compound & space group & system & method & remark & log₁₀ of the permeability Φ (atoms m⁻¹ s⁻¹) at 100 °C & log₁₀ of the permeability Φ (atoms m⁻¹ s⁻¹) at 400 °C & log₁₀ of the permeability Φ (atoms m⁻¹ s⁻¹) at 800 °C \\
\hline
tetragonal IrO2 & P42/mnm, no. 136 & Cl hopping between interstitial positions, kick-out configuration with Cl in place of O at the energy minimum, transport along the fastest axis [001], 1 bar Cl2 atmosphere, hypothetical dilute solution with no compound forming & RPBE + harmonic transition-state theory on rescaled r2SCAN geometries and vibrations & not checked against measurements; one saddle of the network is mostly a move of host atoms, with an assumed prefactor; an unconverged hop may be higher; a lower path may have been missed; reaching this path from the most stable site may cost more & -76.7 & -34.8 & -15.3 \\
Ta & Im-3m & Br migration by the interstitial mechanism, under 1 bar of Br2, as if the solution stayed dilute and no compound formed & r2SCAN + harmonic transition-state theory & not checked against measurements & -43.3 & -16.4 & -3.8 \\
WC & P-6m2 & S migration by the interstitial mechanism, at rest S takes a site of C and pushes that atom out, in the fastest direction, within the (001) plane, under 1 bar of S2, as if the solution stayed dilute and no compound formed & RPBE + harmonic transition-state theory on rescaled r2SCAN geometries and vibrations & not checked against measurements; the small cell strains the saddle, raising its energy; a lower path may have been missed & -111.1 & -53.9 & -27.3 \\
cubic CoAl & Pm-3m, no. 221 & Br hopping between interstitial positions, p(HBr) = p(H2) = 1 bar, assuming a dilute solution and no compound formation & PBEsol + harmonic transition-state theory on rescaled r2SCAN geometries and vibrations & not checked against measurements; run without spin, though r2SCAN would give the crystal moments; the small cell strains the interstitial, raising its energy; the small cell strains the saddle, raising its energy & -122.0 & -60.1 & -31.3 \\
cubic RuSi & Pm-3m, no. 221 & I hopping between interstitial positions, ground state I on a Si site with the Si atom pushed out, 1 bar I2, dilute limit, no compound formation & r2SCAN+rVV10 + harmonic transition-state theory on rescaled r2SCAN geometries and vibrations & not checked against measurements; the small cell strains the interstitial, raising its energy; the small cell strains the saddle, raising its energy; one saddle of the network is mostly a move of host atoms, with an assumed prefactor & -175.2 & -89.4 & -49.6 \\
NbC & Fm-3m & B migration by the interstitial mechanism, under 1 bar each of B2H6 and H2, as if the solution stayed dilute and no compound formed & r2SCAN+rVV10 + harmonic transition-state theory on rescaled r2SCAN geometries and vibrations & not checked against measurements; the defect's cell may have distorted, which slightly raises its energy & -31.8 & -5.3 & 7.1 \\
hexagonal Re & P63/mmc, no. 194 & N hopping between interstitial positions, ∥ [001] (fastest axis), P_N2 = 1 bar, hypothetical dilute solid solution with no compound formed & PBEsol + harmonic transition-state theory on rescaled r2SCAN geometries and vibrations & the same calculation in r2SCAN missed its lab check on diffusivities & -8.9 & 3.4 & 9.3 \\
tetragonal TiAlN2 & I41/amd, no. 141 & Br hopping between interstitial positions, Br on the N site with that N atom displaced, fastest direction, in the (001) plane, 1 bar each of HBr and H2, dilute limit, no compound formation & r2SCAN + harmonic transition-state theory & not checked against measurements; the small cell strains the interstitial, raising its energy; the small cell strains the saddle, raising its energy; one saddle of the network is mostly a move of host atoms, with an assumed prefactor; a lower path may have been missed & -182.3 & -93.9 & -52.8 \\
Ag & Fm-3m & Cl migration by the interstitial mechanism, under 1 bar of Cl2, as if the solution stayed dilute and no compound formed & r2SCAN + harmonic transition-state theory & not checked against measurements & -13.9 & 0.3 & 6.9 \\
cubic V & Im-3m, no. 229 & Cl hopping between interstitial positions, p(HCl) = p(H2) = 1 bar, assuming a dilute solution and no compound formation & PBEsol + harmonic transition-state theory on rescaled r2SCAN geometries and vibrations & not checked against measurements; run without spin, though r2SCAN would give the crystal moments & -15.0 & -0.7 & 6.0 \\
tetragonal MoSi2 & I4/mmm, no. 139 & Cl hopping between interstitial positions, mechanism: Cl kicks out Si en route, direction: fastest within (001), gas: 1 bar Cl2, dilute limit, no compound formed & r2SCAN+rVV10 + harmonic transition-state theory on rescaled r2SCAN geometries and vibrations & not checked against measurements; one saddle of the network is mostly a move of host atoms, with an assumed prefactor & -109.6 & -52.7 & -26.3 \\
HfB2 & P6/mmm & N migration by the interstitial mechanism, in the fastest direction, within the (001) plane, under 1 bar each of NH3 and H2, as if the solution stayed dilute and no compound formed & r2SCAN + harmonic transition-state theory & not checked against measurements; a lower path may have been missed & -52.3 & -18.6 & -2.8 \\
orthorhombic ZrSi2 & Cmcm, no. 63 & He hopping between interstitial positions, fast axis [001], p(He) = 1 bar, dilute-limit approximation, compound formation neglected & RPBE + harmonic transition-state theory on rescaled r2SCAN geometries and vibrations & not checked against measurements; reaching this path from the most stable site may cost more & -44.1 & -17.5 & -5.0 \\